With PET-OMat-S (machine-learned potential), we obtain for MgZrNi4 (space group F-43m, cubic) a formation energy of -0.42 eV per atom.
With r²SCAN, we obtain for Al2BP3 (space group P3m1) a calculated smallest direct gap of 1.562 eV.
With r²SCAN, we obtain for Co4PtNi (space group P6/mmm, hexagonal) (at 9 GPa) a volume of 11.3 Å³ per atom.
With r²SCAN, we obtain for LiZn2ScSe4 (space group I-42m, tetragonal) (at 1 GPa) (remark: without LO-TO splitting) a highest zone-center phonon frequency of 366 cm⁻¹.